DFT (PBEsol) gives SnHfSr2Ba2S8 (#6) (remark: doubtful) a directionally averaged hole effective mass (harmonic mean) of 0.629 m0.
DFT-LDA gives the (10-10) surface plane of Ir3ZrY2 (#194) (film thickness 14.6 Å) a density of states N(E) averaged over approximately E_F ± 0.2 eV of 0.612 states/eV per atom.
DFT (PBEsol) predicts that a tantalum dopant on a calcium site (14-fold site) in Mg4Ca8Sr (#12) (1 of 16 replaced) has a density of states N(E) averaged over approximately E_F ± 0.4 eV of 1.141 states/eV per atom.
r2SCAN meta-GGA gives ordered LiCl0.75Br0.25 (#221) a strong optical absorption onset E_onset at 10 μm⁻¹ of 7.439 eV, a reflectance (589 nm) of 8.040 %, a refractive index n (λ = 589 nm) of 1.792, an imaginary part of the refractive index at 589 nm of 0.000, a refractive index n (λ = 193 nm) of 2.170 and an imaginary part of the refractive index at 193 nm of 0.000.
PBE0-1/3 predicts that a titanium dopant on an indium site in Al4InBAs6 (#156) (1 of 4 replaced) (remark: doubtful) has a computed largest energy gap near the Fermi level of 0.921 eV.
DFT (PBEsol) predicts that the (110) surface of CoPtNi2Al4 (P4mm) (8.1 Å film) has a density of states N(E) averaged over approximately E_F ± 0.2 eV of 0.460 states/eV per atom, a spin polarization ratio near the Fermi energy of -9.52 % and a highest spin moment of any atom of 0.512 Bohr magnetons.
vdW-DF-C09 predicts that CdZnGe2N4 (#7) has a directionally averaged hole effective mass (harmonic mean) of 0.464 m0.
HSE06 hybrid DFT predicts that the (100) surface plane of CdLiPSe4 (#82) (film thickness 12.4 Å) has a computed lowest direct band-gap energy E_dir of 2.996 eV.